First-principles data

α-cristobalite SiO2(101) with 4.9 single silanols per nm², Mo atom (in Cl3HMo; bonded to H and 3 Cl, and to O of the surface) of the adsorbed product of the step O-MoCl4* + AlHMe2 → O-MoHCl3* + AlMe2Cl (earlier: MoCl5 binds at O-H and loses Cl as HCl), coverage 0.61 per nm² | r2SCAN ΔSCF on r2SCAN+rVV10 geometries (remark: not checked against measurements; the product may have lower forms; less sure, as electrons probably drifted into a level that the hole pulls down; about the mean of a spin-split line; functionals disagree widely; less sure for a transition metal in a compound) | core-level Mo 3d5/2 binding-energy shift (relative to Mo bonded to 6 C in gaseous hexacarbonylmolybdenum): 3.12 eV | final-state (screening) part of the Mo 3d5/2 shift (relative to Mo bonded to 6 C in gaseous hexacarbonylmolybdenum): -0.37 eV